Q: What does r2SCAN+D3(BJ)-ATM give for Sr2YAgF8 (I4/mmm, #139)?
A: The cell volume per atom is 15.1 Å^3/atom.

Task: estimate the TPSS result for WMo (Fd-3m) (remark: doubtful: it includes the strain energy of another functional's geometry).
Answer: relative energy E_rel (reference: Cmmm structure) -3.65 meV/atom